WC run on Ag2AlGaSSe3 [P1] (remark: doubtful: it includes the strain energy of another functional's geometry) finished: ΔHf = -0.52 eV per atom
LDA run on Na2LaSbTe2S2 [P2/m, #10] finished: ΔHf = -1.10 eV per atom
r2SCAN+rVV10 run on PtNb2Te6 [C2/m, #12], two-dimensional (2D) nanosheet, 1 layer thick finished: ΔHf = -0.37 eV per atom
PET-OMat-S (machine-learned potential) run on ordered MgIn0.8Al0.2 [P4/mmm, #123] finished: ΔHf = -0.07 eV per atom
LDA run on Ba2Pt2Al [R-3m, #166] (remark: doubtful: it includes the strain energy of another functional's geometry) finished: ΔHf = -0.73 eV per atom
PBEsol run on NbCo2Ni2Ag [Imm2, #44] finished: ΔHf = -0.09 eV per atom
rVV10 run on ordered GaSe0.25S0.75 [Cm, #8] finished: ΔHf = -0.70 eV per atom
HSE06 run on MgHgZn2Te4 [I-4] finished: ΔHf = -0.63 eV per atom
LDA run on Sn3PbSe2Te2 [Fmm2, #42] (remark: doubtful: it includes the strain energy of another functional's geometry) finished: ΔHf = -0.31 eV per atom
rev-vdW-DF2 run on CsRbPtC2 [P3m1, #156] (remark: doubtful: it includes the strain energy of another functional's geometry) finished: ΔHf = -0.10 eV per atom
r²SCAN run on Sc2IrCo [Fm-3m, #225] finished: ΔHf = -0.78 eV per atom
MACE-MPA-0 (machine-learned potential) run on SnGe2 [I-4m2, #119] finished: ΔHf = 0.04 eV per atom